DFT results

Q: What does HSE give for the (111) surface of TaH2 (Fm-3m) (20.8 Å film)?
A: The work function is 4.00 eV.

Task: estimate the r2SCAN+rVV10 result for ScPt3Ga3 (R-3).
Answer: formation energy -0.88 eV/atom